Calculated properties

bare Co(0001), surface Co atom (bonded to 9 Co, and to N of the adsorbate; 0.3 Å above the adsorbate-free surface's top heavy atom) beside intact adsorbed NMe3, coverage 1.19 per nm² by RPBE ΔSCF on r²SCAN+rVV10 geometries (remark: its lab check passed, but had no case like this; its calibration, in a metal, may not carry over; about the mean of a spin-split line) → E<sub>B</sub>(Co 2p3/2) (E<sub>F</sub> = 0, calibrated to one experimental line) 778.14 eV